According to r²SCAN, MnScSi (space group P-62m, no. 189) has a d(log moment)/d(log volume) of 0.89 and a bulk modulus (K) of 96.7 GPa.